{"compound": "a shorted capacitor of polar (Pca21) Hf0.5Zr0.5O2 (111) between Ru(0001) electrodes", "system": "6 cation planes thick, ordered alloy, at -2% biaxial strain, hcp Ru strained to fit the film, abrupt single-domain model, polarization counted from cubic fluorite", "method": "PBEsol on r2SCAN+rVV10 geometries", "remark": "the same calculation in r2SCAN+rVV10 missed its lab check; includes any change in the interface's bonding", "change in the electron barrier on polarization switching (pointing away from the electrode minus toward it) [eV]": -0.20}